Computed values

* Mn replacing Si at the coincidence heterointerface of the tetragonal polymorph of MoSi$_2$, (110) face, and the Ti-terminated (111) face of TiN, most favorable segregation site, 1 solute per 0.71 nm², supercell with 4:9 surface cells, rotation angle 0.1°, in-plane strains in TiN of 0.9% and 0.6%: r2SCAN meta-GGA (remark: an idealized interface, with no sites tried inside the TiN) shortest Mn–Si interatomic distance involving the solute 2.54 angstrom, shortest Mn–Mo interatomic distance involving the solute 2.65 angstrom, shortest Mn–Ti interatomic distance involving the solute 2.71 angstrom, QTAIM charge of the Mn solute 0.18 e, Hirshfeld magnetic moment of the Mn solute 3.43 Bohr magnetons, manganese solute atomic volume from Voronoi analysis 14.4 Å³